DFT results

RPBE//rev-vdW-DF2 gives decomposition of adsorbed RuH(PF$_{2}$)$_{2}$(PF$_{3}$)$_{2}$ to adsorbed RuH(PF$_{2}$)$_{2}$(PF$_{3}$) and adsorbed PF$_{3}$ on the Ru(0001) surface (remark: this method puts whole depositions too far uphill; a bond is so stretched that an adsorbate may be little more than its pieces) a reaction energy at infinite separation of the adsorbed species of -0.57 eV.